[HSE] In5AuY3 (P-62m): lowest Γ-point phonon frequency excluding acoustic modes (imaginary reported as negative) = 62.02 1/cm
[DFT-LDA] Cd5S2Se3 (I4/mmm): DOS near E_F (about ±0.2 eV) = 0.266 states/eV per atom